* WS₂ (P6₃/mmc), +1% biaxial strain in the (0001) plane, other dimensions held: PBE+D3(BJ) strain energy per atom 3.086 meV/atom, average in-plane stress (tensile positive) 2.945 GPa
* CuAu-ordered Ga2AsSb (P-4m2), +3% uniaxial strain along [001]: GGA-PBE strain energy per atom 4.269 meV/atom
* GeScSbSe₄ (I4̄m2), +2.4% uniaxial strain along [001]: RPBE strain energy per atom 3.848 meV/atom, uniaxial stress (tension positive) 1.885 GPa
* RuIr₂NbO₈ (Imm2), +4.5% shear strain between [100] and [010]: SevenNet-l3i5 (machine-learned potential) strain energy per atom 1.441 meV/atom, σ_shear 0.958 GPa
* CoNiO₂ (R3̄m), +2.4% biaxial strain in the (11-20) plane, other dimensions held: SevenNet-l3i5 (machine-learned potential) (remark: doubtful: it relaxed to a cell whose proportions differ from the given one's by over 8%) strain energy per atom 11.08 meV/atom, average in-plane stress (tensile positive) 7.331 GPa
* TaNb₃N₄ (Pmm2), +1.5% uniaxial strain along [010]: CHGNet 0.3.0+D3(BJ) (machine-learned potential) strain energy per atom 2.056 meV/atom, uniaxial stress (tension positive) 3.880 GPa
* Li₄MoFe₃P₄ (Amm2), -3% biaxial strain in the (100) plane: SevenNet-l3i5 (machine-learned potential) strain energy per atom 12.01 meV/atom, average in-plane stress (tensile positive) -4.807 GPa
* Sr₂FeO₃Cl (P4/nmm), +1.5% uniaxial strain along [110]: PET-OMat-S (machine-learned potential) strain energy per atom 1.724 meV/atom, uniaxial stress (tension positive) 2.221 GPa
* CdZn₅S₄Se₂ (P3m1), +1.6% uniaxial strain along [1-100]: Stillinger-Weber (force field) strain energy per atom 1.587 meV/atom, uniaxial stress (tension positive) 1.494 GPa
* TiMoTe₄, two-dimensional (2D) nanosheet, +2% uniaxial strain along a shortest lattice vector, other dimensions held: SevenNet-l3i5 (machine-learned potential) (remark: doubtful: it relaxed to a cell whose proportions differ from the given one's by over 8%) strain energy per atom 1.444 meV/atom, in-plane uniaxial stress (+ tensile, − compressive) 0.595 N/m
* LiAgClBr (P4/mmm), +2.4% biaxial strain in the (100) plane, other dimensions held: GGA-PBE strain energy per atom 4.952 meV/atom, average in-plane stress (tensile positive) 1.682 GPa
* Au₂CuSn₃ (C2/m), +1.5% biaxial strain in the (001) plane, other dimensions held: PET-MAD-S 1.6 (machine-learned potential) strain energy per atom 5.117 meV/atom, average in-plane stress (tensile positive) 2.462 GPa
* Ag7In5 (Imm2), +2.4% uniaxial strain along [100]: GGA-PBEsol (remark: doubtful) strain energy per atom 2.203 meV/atom
* KCoO2 (Cmme), +1% biaxial strain in the (001) plane: PET-OMat-S+D3(BJ) (machine-learned potential) strain energy per atom 1.615 meV/atom, average in-plane stress (tensile positive) 1.811 GPa
* In₃AsSb₂ (P3m1), +0.5% biaxial strain in the (0001) plane: SevenNet-0 (machine-learned potential) strain energy per atom 0.310 meV/atom, average in-plane stress (tensile positive) 0.291 GPa
* Mg₂SiO₄ (P3̄m1), -1% uniaxial strain along [0001]: rigid-ion Morse (force field) strain energy per atom 0.961 meV/atom, uniaxial stress (tension positive) -2.841 GPa
* Al₂PSb (P4̄m2), -2.4% uniaxial strain along [100]: GGA-PBE strain energy per atom 4.718 meV/atom, uniaxial stress (tension positive) -2.469 GPa
* CSi7 (R3), -0.8% biaxial strain in the (0001) plane: Tersoff (force field) strain energy per atom 1.205 meV/atom, average in-plane stress (tensile positive) -1.556 GPa
* Al₂TiO₅ (Cmc2₁), +1% uniaxial strain along [010]: GGA-PBEsol strain energy per atom 0.769 meV/atom, uniaxial stress (tension positive) 2.662 GPa
* Ti₂TaNb₃N₆ (Cm), +2.4% biaxial strain in the (100) plane: PET-OMat-S (machine-learned potential) strain energy per atom 18.82 meV/atom, average in-plane stress (tensile positive) 10.46 GPa
* Ti3Co3Ge2Si (P-6), -1% biaxial strain in the (0001) plane: SevenNet-0 (machine-learned potential) strain energy per atom 1.390 meV/atom, average in-plane stress (tensile positive) -1.687 GPa
* W2CuAl5 (P4/mmm), +1.6% biaxial strain in the (110) plane, other dimensions held: GGA-PBE (remark: doubtful: the result may have an error that comes from the set-up or the analysis) strain energy per atom 8.385 meV/atom
* GaB4N3P2 (R3m), +1% biaxial strain in the (0001) plane: GFN1-xTB (tight binding) strain energy per atom 2.402 meV/atom, average in-plane stress (tensile positive) 3.905 GPa
* TbYAl4 (P6/mmm), -1.2% biaxial strain in the (11-20) plane: MACE-MPA-0 (machine-learned potential) strain energy per atom 3.193 meV/atom, average in-plane stress (tensile positive) -2.106 GPa